Computed values

According to WC, ordered In$_{0.5}$Ga$_{0.5}$P$_{0.5}$Sb$_{0.5}$ (space group Pmm2) (biaxial ε$_∥$ = +1%, (100) plane) has a mean atomic volume of 27.7 A^3/atom.